Computed values

Formula, Space group, System, Method, Remark, Result
"silanol-terminated SiO2 (α-cristobalite, (101) face) with 4.9 single ≡Si–OH sites per nm²", -, "O atom (in C13H17O4Zr; bonded to 2 O) of the adsorbed product of the step O-Zr(MeCp)2(OMe)* + O3 → O-Zr(MeCp)(OMe)(MeCpO3)* (earlier: Zr(MeCp)2Me(OMe) binds at O-H and loses Me as CH4), coverage 0.61 per nm²", HSE06 ΔSCF on r2SCAN+rVV10 geometries, "not checked against measurements; the product may have lower forms; less sure, as electrons probably drifted into a level that the hole pulls down", "O 1s BE shift relative to gas-phase O3, O bonded to 2 O -6.86 eV"
amorphous Al2O3 on β-Ga2O3(-201), -, O atom (bonded to 3 Ga at 1.88 to 1.97 Å; 4.8 Å from the defect's centre; 1.4 Å into the β-Ga2O3 from the interface) at an O vacancy (charge 0; 6.0 Å into the β-Ga2O3 from the interface) in a stack, HSE06 ΔSCF, atoms' shifts narrowly missed their lab check; one small model of the interface; the glass has partly ordered, total O 1s core-level shift referenced to the mean line of defect-free β-Ga2O3 -0.51 eV
non-crystalline In–Ga–Zn oxide with [In]:[Ga]:[Zn] = 4:2:3, -, "O atom (neighbours In at 2.08 Å (which has 5 O), Zn at 2.17 Å (4 O), In at 2.17 Å (5 O), In at 2.23 Å (6 O); 2.51 Å from the defect) at an O vacancy (charge 0; the missing O was bonded to 1 In, 1 Ga and 2 Zn; nearest metals Ga at 1.5 Å, Zn at 1.7 Å, Zn at 2.1 Å, In at 2.4 Å and Zn at 3.4 Å)", r2SCAN ΔSCF, not checked against measurements; a learned potential made the glass, ΔBE(O 1s) relative to the O mean in the defect-free film 0.03 eV
amorphous In-Ga oxide (In:Ga = 2:1), -, "O atom (neighbours In at 2.11 Å (which has 6 O), In at 2.18 Å (4 O), In at 2.24 Å (5 O), In at 2.52 Å (7 O); 3.46 Å from the defect) at an O vacancy holding one H (charge -1; as H on metal; the missing O was bonded to 2 In and 2 Ga; nearest metals In at 1.6 Å, In at 2.0 Å, Ga at 2.2 Å, Ga at 3.0 Å and Ga at 3.3 Å)", r2SCAN ΔSCF, "not checked against measurements; a learned potential made the glass; it may ionize in a larger cell; metals trap two of the electrons, and in HSE06 such forms are almost never as stable as charge +1; includes a lasting rearrangement of the glass; without the cell's charged background, about 0.2 eV higher per unit of positive charge", ΔBE(O 1s) relative to the O mean in the defect-free film -1.21 eV
non-crystalline In–Ga–Zn oxide with [In]:[Ga]:[Zn] = 2:1:2, -, "O atom (of a hydroxyl; neighbours Zn at 2.04 Å (which has 5 O), Zn at 2.08 Å (4 O), In at 2.26 Å (5 O); H at 0.989 Å; 0.99 Å from the defect) at interstitial H (charge -1; as a hydroxyl; nearest metals Zn at 2.4 Å, Zn at 2.5 Å, In at 2.7 Å, In at 2.9 Å and In at 3.0 Å)", HSE06 ΔSCF on r2SCAN geometries, "a learned potential made the glass; it may ionize in a larger cell; metals trap two of the electrons, and in HSE06 such forms are almost never as stable as charge +1; includes a lasting rearrangement of the glass; without the cell's charged background, about 0.2 eV higher per unit of positive charge", ΔBE(O 1s) relative to the O mean in the defect-free film 0.58 eV
amorphous In-Ga-Zn oxide (In:Ga:Zn = 1:1:4), -, "O atom (neighbours Ga at 1.83 Å (which has 4 O), Zn at 1.92 Å (4 O), In at 2.09 Å (6 O)), defect-free, quenched sample 6", HSE06 ΔSCF on r2SCAN geometries, not checked against measurements; a learned potential made the glass, ΔBE(O 1s) relative to the O mean in the defect-free film 0.42 eV
Al2O3 on In3GaZn2O8 (both amorphous), -, O atom (bonded to 2 Al at 1.71 to 1.75 Å and 1 In at 2.16 Å; 2.9 Å from the defect's centre; 0.9 Å into the amorphous In3GaZn2O8 from the interface) at an O vacancy (charge +2; 1.2 Å into the amorphous Al2O3 from the interface) in a stack, r2SCAN ΔSCF on HSE06 geometries, atoms' shifts narrowly missed their lab check; one small model of the interface; includes a wider rearrangement of the stack, O 1s binding energy shift with respect to the same atom without the defect 0.68 eV
rutile germanium dioxide, -, "rhodium incorporated on the germanium sublattice, charge -1, atom: O with 2 Ge at 1.84 to 1.85 Å and 1 Rh at 1.99 Å, 2.0 Å from the defect", HSE06 ΔSCF on r2SCAN geometries, such values missed their lab check, "EB(O 1s) − EB(O 1s, perfect crystal) -0.78 eV"
Al2O3 on InGaZn4O7 (both amorphous), -, O atom (bonded to 3 Al at 1.80 to 1.83 Å; 4.6 Å from the defect's centre; 0.2 Å into the amorphous Al2O3 from the interface) at an O vacancy (charge 0; 2.2 Å into the amorphous InGaZn4O7 from the interface) in a stack, PBEsol ΔSCF on HSE06 geometries, atoms' shifts narrowly missed their lab check; one small model of the interface, EB − ⟨EB⟩ for O 1s (average taken inside the amorphous Al2O3 without the defect) 0.97 eV; initial-state contribution to the O 1s core-level shift relative to the mean line position inside defect-free amorphous Al2O3 1.03 eV; core-hole screening part of the oxygen 1s XPS peak shift from the mean position inside the defect-free amorphous Al2O3 layer -0.06 eV
amorphous SiO2 between TaN(001) electrodes with 4.0 more O per nm², -, O atom (bonded to 1 Si at 1.64 Å and 1 Ta at 1.91 Å with an angle of 134°; 2.5 Å from the defect's centre; 2.0 Å into the amorphous SiO2 from the electrode's outer plane) at an O vacancy (3.9 Å into the amorphous SiO2 from the electrode's outer plane) in a stack, LAK ΔSCF on r2SCAN geometries, atoms' shifts narrowly missed their lab check; one small model of the interface; the shift's zero is unsure by a few tenths of an eV, O 1s core-level shift relative to the mean binding energy 3 to 5.5 Å from the metal in defect-free amorphous SiO2 -1.42 eV
model 2 of the SiO2/Si(111) interface, -, "O atom (bonded to 2 Si at 1.61 to 1.66 Å with an angle of 140°; 3.7 Å from the defect's centre; at the interface) at a Si dangling bond (backed by three Si, a centre of the Pb family) (charge -1; 1.2 Å into the Si from the interface) in a stack", HSE06 ΔSCF, atoms' shifts narrowly missed their lab check; one small model of the interface, O 1s binding energy shift with respect to the same atom without the defect -0.44 eV
α-alumina, No. 167, "defect pair of magnesium incorporated on the aluminum sublattice and gallium incorporated on the aluminum sublattice, charge -1, atom: O with 2 Al at 1.80 to 1.88 Å, 1 Mg at 1.95 Å and 1 Ga at 2.00 Å, 1.9 Å from the defect", PBEsol ΔSCF on r2SCAN geometries, such values missed their lab check, "EB(O 1s) − EB(O 1s, perfect crystal) -0.97 eV"
HfO2/SiO2 gate stack on Si(001), -, O atom (bonded to 1 Si at 1.66 Å and 2 Hf at 2.14 to 2.44 Å; 1.7 Å from the defect's centre; 0.4 Å into the amorphous HfO2 from the SiO2/HfO2 interface nearest the channel's upper face) at an O vacancy (charge 0; 0.1 Å into the amorphous HfO2 from the SiO2/HfO2 interface nearest the channel's upper face) in a stack, PBEsol ΔSCF on HSE06 geometries, atoms' shifts narrowly missed their lab check; one small model of the interface; includes a wider rearrangement of the stack; atoms move off their sites; a final state kept from drawing electrons into an empty level, "O 1s binding energy shift with respect to the same atom without the defect 0.27 eV; O 1s initial-state shift referenced to the same atom without the defect 0.82 eV; screening part of the defect-induced O 1s core-level shift (same atom, with vs. without the defect) -0.55 eV"
non-crystalline In–Ga–Zn oxide with [In]:[Ga]:[Zn] = 5:1:3, -, "O atom (of a hydroxyl; neighbours Zn at 2.15 Å (which has 4 O), In at 2.22 Å (6 O), Zn at 2.33 Å (5 O); H at 0.968 Å; 0.97 Å from the defect) at interstitial H (charge -1; as a hydroxyl; nearest metals Zn at 2.5 Å, Zn at 2.8 Å, In at 2.8 Å, In at 2.8 Å and Zn at 2.8 Å)", r2SCAN ΔSCF, "a learned potential made the glass; it may ionize in a larger cell; metals trap two of the electrons, and in HSE06 such forms are almost never as stable as charge +1; includes a lasting rearrangement of the glass; without the cell's charged background, about 0.2 eV higher per unit of positive charge", ΔBE(O 1s) relative to the O mean in the defect-free film 1.16 eV
amorphous In-Ga-Zn oxide (In:Ga:Zn = 4:1:1), -, "O atom (neighbours In at 2.19 Å (which has 5 O), In at 2.25 Å (5 O), In at 2.29 Å (5 O), In at 2.32 Å (6 O); 1.68 Å from the defect) at an O vacancy (charge +2; the missing O was bonded to 4 In; nearest metals In at 2.0 Å, In at 2.3 Å, In at 2.5 Å, In at 2.6 Å and In at 3.1 Å)", HSE06 ΔSCF on r2SCAN geometries, "not checked against measurements; a learned potential made the glass; includes a lasting rearrangement of the glass; without the cell's charged background, about 0.2 eV higher per unit of positive charge", ΔBE(O 1s) relative to the O mean in the defect-free film 0.13 eV
low-density a-InGaZnO4 (ρ = 5.53 g/cm³), -, "O atom (neighbours Ga at 1.81 Å (which has 4 O), Ga at 1.83 Å (4 O), In at 2.26 Å (3 O); 2.77 Å from the defect) at an O vacancy with one H 2.5 Å away (charge -1; as H on metal; the missing O was bonded to 4 In; the metals nearest to the vacant site are In at 1.9 Å, In at 2.0 Å, In at 2.5 Å, In at 2.7 Å and Ga at 3.6 Å)", r2SCAN ΔSCF, "not checked against measurements; a learned potential made the glass; metals trap two of the electrons, and in HSE06 such forms are almost never as stable as charge +1; includes a lasting rearrangement of the glass; without the cell's charged background, about 0.2 eV higher per unit of positive charge", ΔBE(O 1s) relative to the O mean in the defect-free film 0.12 eV
"bare Si(111), with adatoms and rest atoms (2×2)", -, "O atom (bonded to H and C) of intact adsorbed acetic acid, coverage 0.65 per nm²", HSE06 ΔSCF on r2SCAN+rVV10 geometries, "not checked against measurements; the real surface's full reconstruction is left out; at best metastable, as a reacted form is lower; a bond of the surface opens", O 1s core-level shift (CLS) from the O with H and C as bonded neighbors in an isolated AcOH molecule -2.50 eV
HfO2 on SiO2 (both amorphous), -, O atom (bonded to 1 Si at 1.61 Å and 1 Hf at 2.02 Å with an angle of 149°; 3.3 Å from the defect's centre; 0.2 Å into the amorphous SiO2 from the interface) at interstitial O (charge 0; 0.3 Å into the amorphous HfO2 from the interface) in a stack, r2SCAN ΔSCF on HSE06 geometries, atoms' shifts narrowly missed their lab check; one small model of the interface; a lower structure may be missing, O 1s binding energy shift with respect to the same atom without the defect -0.06 eV
HZO, No. 7, "strontium incorporated on the hafnium sublattice, polar orthorhombic phase, Hf and Zr in alternate (001) planes, charge 0, atom: O with 1 O at 1.49 Å, 1 Hf at 2.13 Å, 1 Zr at 2.19 Å and 1 Sr at 2.61 Å, 2.6 Å from the defect", PBEsol ΔSCF on r2SCAN geometries, "such values missed their lab check; less sure, as charge may have moved towards the hole", O 1s XPS chemical shift vs. the equivalent site in the defect-free crystal 2.88 eV; O 1s core-level shift with respect to the site-averaged pristine bulk value 2.65 eV
a-SiO2/a-InGaZnO4 stack (model 2), -, "O atom (bonded to 1 H at 0.98 Å, 1 In at 2.06 Å and 1 Ga at 2.12 Å; bonded to the added H; 1.6 Å into the amorphous InGaZnO4 from the interface) at a Ga vacancy with added H (charge +2; spin moment 2 μB; 2.2 Å into the amorphous InGaZnO4 from the interface) in a stack", r2SCAN ΔSCF on HSE06 geometries, atoms' shifts narrowly missed their lab check; one small model of the interface; the mean of any spin-split line; includes a wider rearrangement of the stack; atoms move off their sites, EB − ⟨EB⟩ for O 1s (average taken inside the amorphous InGaZnO4 without the defect) 2.19 eV
amorphous ternary oxide containing gallium and zinc in a mole ratio of 5 to 1, -, "O atom (neighbours Ga at 1.82 Å (which has 4 O), Ga at 1.91 Å (5 O), Ga at 1.95 Å (5 O); 3.56 Å from the defect) at an O vacancy holding one H (charge -1; as H on metal; the missing O was bonded to 3 Ga; nearest metals Ga at 1.8 Å, Ga at 1.8 Å, Ga at 2.5 Å, Ga at 3.4 Å and Ga at 3.7 Å)", HSE06 ΔSCF on r2SCAN geometries, "not checked against measurements; a learned potential made the glass; metals trap two of the electrons; without the cell's charged background, about 0.2 eV higher per unit of positive charge", ΔBE(O 1s) relative to the O mean in the defect-free film -0.28 eV
"bare, unpassivated (100) TiN", -, "O atom (in C4H10O3P; bonded to P, and to Ti of the surface; one of 2 alike) of reacted BuPO3H2 (split into C4H10O3P (on Ti) and H (on Ti)), coverage 0.56 per nm²", PBEsol ΔSCF on r2SCAN+rVV10 geometries, not checked against measurements; other products may be lower, "core-level O 1s binding-energy shift (relative to O bonded to P in gaseous BuPO3H2, after adding the adsorbate-free surface's work function) -2.44 eV"
amorphous ternary oxide containing gallium and zinc in a mole ratio of 1 to 1, -, "O atom (of a hydroxyl; neighbours Zn at 1.89 Å (which has 4 O), Zn at 1.98 Å (4 O); H at 0.970 Å; 0.97 Å from the defect) at interstitial H (charge -1; as a hydroxyl; nearest metals Zn at 2.4 Å, Zn at 2.4 Å, Zn at 2.6 Å, Zn at 2.7 Å and Zn at 3.2 Å)", r2SCAN ΔSCF, "a learned potential made the glass; metals trap two of the electrons; includes a lasting rearrangement of the glass; without the cell's charged background, about 0.2 eV higher per unit of positive charge", ΔBE(O 1s) relative to the O mean in the defect-free film 0.73 eV
Al2O3 on InGaZnO4 (both amorphous), -, "O atom (bonded to 1 H at 0.96 Å, 1 Ga at 2.17 Å, 1 Zn at 2.19 Å and 1 In at 2.28 Å; bonded to the added H; 1.0 Å into the amorphous InGaZnO4 from the interface) at an O vacancy with added H and F (charge +2; 0.1 Å into the amorphous Al2O3 from the interface) in a stack", r2SCAN ΔSCF on HSE06 geometries, atoms' shifts narrowly missed their lab check; one small model of the interface; includes a wider rearrangement of the stack, EB − ⟨EB⟩ for O 1s (average taken inside the amorphous InGaZnO4 without the defect) 2.04 eV
"hydroxylated MgO(111), with 13.1 bridging OH per nm²", -, "O atom (bonded to Mo; accepting an H bond from O; one of 2 alike) of intact adsorbed MoO2Cl2, coverage 1.09 per nm²", PBEsol ΔSCF on r2SCAN+rVV10 geometries, "not checked against measurements; a bond of the surface opens; less sure, as electrons probably drifted into a level that the hole pulls down", O 1s binding energy shift relative to O bonded to Mo in gas-phase MoO2Cl2 -4.14 eV
Hf0.5Zr0.5O2/SiO2 gate stack on Si(001), -, O atom (bonded to 2 Si at 1.63 Å with an angle of 169°; 4.6 Å from the defect's centre; 0.2 Å into the Si from the Si/SiO2 interface at the channel's lower face) at an O vacancy (charge 0; 2.3 Å into the amorphous SiO2 from the SiO2/Hf0.5Zr0.5O2 interface nearest the channel's lower face) in a stack, HSE06 ΔSCF, atoms' shifts narrowly missed their lab check; one small model of the interface; includes a wider rearrangement of the stack, O 1s binding energy shift with respect to the same atom without the defect 0.03 eV
amorphous HfO2 on amorphous Al2O3, -, "O atom (bonded to 1 H at 1.01 Å, 1 Al at 1.88 Å and 2 Hf at 2.33 to 2.47 Å; bonded to the added H; 1.1 Å into the amorphous HfO2 from the interface) at interstitial H (charge +1; 0.7 Å into the amorphous HfO2 from the interface) in a stack", HSE06 ΔSCF, atoms' shifts narrowly missed their lab check; one small model of the interface; includes a wider rearrangement of the stack, O 1s binding energy shift with respect to the same atom without the defect 1.54 eV
clean W(110), -, "O atom (bonded to O) of intact adsorbed O2, coverage 0.88 per nm²", PBEsol ΔSCF on r2SCAN+rVV10 geometries, "not checked against measurements; at best metastable, as a reacted form is lower", EB(O 1s) + Φ(adsorbate-free surface) − EB(O 1s of O bonded to 2 H in gas-phase H2O) -4.53 eV
amorphous ternary oxide containing indium and gallium in a mole ratio of 1 to 2, -, "O atom (neighbours Ga at 1.83 Å (which has 4 O), In at 2.12 Å (5 O), In at 2.17 Å (5 O); 2.51 Å from the defect) at an O vacancy holding one H (charge +1; as H on metal; the missing O was bonded to 2 In and 1 Ga; nearest metals Ga at 1.7 Å, In at 2.1 Å, In at 2.3 Å, Ga at 3.4 Å and Ga at 3.5 Å)", HSE06 ΔSCF on r2SCAN geometries, "not checked against measurements; a learned potential made the glass; without the cell's charged background, about 0.2 eV higher per unit of positive charge", ΔBE(O 1s) relative to the O mean in the defect-free film 0.03 eV
hydroxylated hexagonal La2O3(0001) (10.0 OH/nm²), -, "surface O atom (bonded to O and 5 La; 3.5 Å below the adsorbate-free surface's top heavy atom) beside reacted XeF2 (split into Xe (with no bond to the surface) and 2 × F (on La)), coverage 0.83 per nm²", PBEsol ΔSCF on r2SCAN+rVV10 geometries, "its lab check passed, but had no case like this; one of several forms of this termination; the surface is metastable, as it has a lower form; the substrate's O line converged slowly; other products may be lower; a little less sure, as it converged slowly", O 1s chemical shift referenced to the substrate's own O 1s line 2.98 eV
Al2O3 on Al0.25Ga0.75N(0001), -, O atom (bonded to 4 Al at 1.83 to 1.98 Å; 2.4 Å from the defect's centre; 2.7 Å into the amorphous Al2O3 from the interface at the Ga face (0001) of Al0.25Ga0.75N) at an O vacancy with added F (charge +1; 0.8 Å into the amorphous Al2O3 from the interface at the Ga face (0001) of Al0.25Ga0.75N) in a stack, PBEsol ΔSCF on HSE06 geometries, atoms' shifts narrowly missed their lab check; one small model of the interface; the glass has partly ordered, "O 1s binding energy shift with respect to the same atom without the defect 0.67 eV; O 1s initial-state shift referenced to the same atom without the defect 0.69 eV; screening part of the defect-induced O 1s core-level shift (same atom, with vs. without the defect) -0.02 eV"
cubic yttrium oxide, No. 206, "defect pair of zirconium incorporated on the yttrium sublattice and aluminum incorporated on the yttrium sublattice, charge +1, on the Y site with 6 O at 2.28 Å and the Y site with 6 O at 2.25 to 2.33 Å, atom: O with 1 Zr at 2.05 Å and 2 Y at 2.22 to 2.26 Å, 2.1 Å from the defect", HSE06 ΔSCF on r2SCAN geometries, such values missed their lab check, "EB(O 1s) − EB(O 1s, perfect crystal) 0.06 eV"